{"compound": "RuAl", "space_group": "Pm-3m", "system": "free-standing 0.75 nm thick (100) film, 5 atomic layers, both faces Al-terminated, with 5.6 Cl atoms/nm² adsorbed in an ordered layer on the top face", "method": "RPBE on rescaled r2SCAN geometries", "density of states at the Fermi energy per conductor atom [states/(eV atom)]": 0.404}